Simulation summary

Ca2Pt4AgGa3 (P-4m2), Ca_i (q = 0), pure-element reservoirs, 40-atom supercell; HSE06 (remark: doubtful: it includes the strain energy of another functional's geometry); E_f 1.4 eV
zinc blende Si0.5Ge0.5 (F-43m), S_Ge, 1 in every 27 substituted; r2SCAN; unit-cell parameter a 5.543 Å; ⟨d⟩ from the doped site to its 4 NNs 2.463 Å; relative change in volume per atom -0.101 %
KNbO3 (P4mm), Mo substituting for Nb, 1 in 6; r2SCAN (remark: doubtful: it includes the strain energy of another functional's geometry); substitution energy E_sub 3.2 eV
ordered Ta0.25Nb0.75C (Pm-3m), V_Nb (q = 0), pure-element reservoirs, 32-atom supercell; PBEsol (remark: doubtful); E_f 5.0 eV
(0 1 0)-oriented Ru2PtGa3 surface (Cmmm), t_film = 12.7 Å; PBEsol; vacuum work function 4.8 eV
Ca2Zn2PS2Cl (Imm2); r2SCAN; density 3.280 g/cm^3; nearest-neighbor distance averaged over all atoms 2.477 Å; unit-cell parameter a 5.193 Å; lattice constant b 5.699 Å; unit cell dimension c 11.68 Å; average nearest-neighbor distance around Ca (CN = 6) 2.779 Å
ScPd5In2 (I4/mmm), In_Sc (q = 0), cell size N_atoms = 32; r2SCAN; average outward breathing displacement of the defect's nearest neighbours 0.011 Å; maximum change in position of a host atom 0.054 Å
(11-20)-oriented In2GeSTe2 surface (P3m1), t_film = 8.3 Å; optPBE-vdW; DOS within ~0.2 eV of EF 0.295 states/eV per atom
ordered Zr0.75Ti0.25O2 (P-43m); OFR2; calculated widest gap in the density of states around EF 3.561 eV; calculated occupied-unoccupied gap 3.561 eV
Sb2Se2Te (R-3m), Pt_Sb, 1 in every 26 substituted; r2SCAN+D3(BJ); unit-cell parameter a 4.102 Å; unit cell dimension c 29.55 Å; ⟨d⟩ from the doped site to its 6 NNs 2.679 Å; relative change in volume per atom -0.827 %
Sr2BaCd3Pb2Te8 (C2/m); r2SCAN; average nearest-neighbor distance around Ba (CN = 6) 3.339 Å; average nearest-neighbor distance around Cd (CN = 6) 3.144 Å
wurtz-stannite Cu2CdSnS4; HSE06 (remark: doubtful); calculated widest gap in the density of states around EF 1.266 eV; vs experimental value: Cu2CdSnS4 (stannite, I-42m): band gap = 1.24 eV (300 K, direct, average or recommended value)
HfTaMn2 (P4/mmm); MACE-MPA-0 (machine-learned potential); E_form -0.3 eV atom⁻¹
BaV3O8 (P2_1/m), Cl_O (site 6 of 6), 3.12% Cl-doped; TASK; total spin moment ms of the cell 5 Bohr magnetons; largest on-site spin moment 1.078 Bohr magnetons
InSe3 (P1), Bi_Se (site 6 of 6), 8.33% Bi-doped; HSE06+D3(BJ); calculated occupied-unoccupied gap 0.000 eV
Y2Au4Zn5 (Fmmm), V_Zn (q = 0) (site 1 of 3), pure-element reservoirs, 33-atom supercell; HSE06 (remark: doubtful: it includes the strain energy of another functional's geometry); E_f 1.1 eV